Computed values

Ag2MgSiTe4 (100) surface in I-42m, 6.3 Å film | PBEsol (remark: doubtful: the cells may differ in a second way, such as a distortion that only some of them made, so their differences needn't come from the stated change) | E_vac − E_CBM: 3.61 eV